Simulation summary

Task: estimate the PBE0-D3(BJ)//ωB97X-D3(BJ) result for the gas-phase ligand exchange SiH3N(CH3)2 + SiH2Cl2 → SiH3Cl + SiH2ClN(CH3)2 (remark: not checked against measurements).
Answer: enthalpy of activation at 298 K (singlet pathway, from separated reactants) 29.7 kJ/mol

Task: estimate the PW6B95-D3(BJ)//ωB97X-D3(BJ) result for the gas-phase reaction Hf(N(CH3)2)4 + SiH3NHSiH3 → Hf(N(SiH3)2)(N(CH3)2)3 + HN(CH3)2 (second reactant: a molecular model of an imide bridge; surface modeled: silicon nitride) (remark: not checked against measurements).
Answer: enthalpy of activation at 298 K (singlet pathway, from separated reactants) -13.7 kJ/mol